DFT results

DFT-r2SCAN predicts that an O atom (bonded to 2 In, 1 Ga and 1 Zn at 2.02 to 2.22 Å) in non-crystalline In–Ga–Zn oxide with [In]:[Ga]:[Zn] = 2:1:1 (undefected host, quenched structure no. 4) (remark: such values missed their lab check; a learned potential made the glass) has a ¹⁷O quadrupole coupling C_Q (eQV_zz/h) of -1.19 MHz and a η_Q of 0.87.